Computed values

Ca₃Ta₄O₁₂F₂ (#166) by r2SCAN meta-GGA -> average volume per atom 13.5 Å³/atom
Cs₈HfMo₆O₂₄ (#12) by r2SCAN meta-GGA -> magnetization M 0.00 μ_B/atom
LuCoSi (#62), (101) facet by r2SCAN meta-GGA -> specific surface energy 1.45 J/m²
NdAlO3 (R-3c) by HSE06 hybrid DFT (remark: 4f levels left out) -> computed smallest direct gap 5.78 eV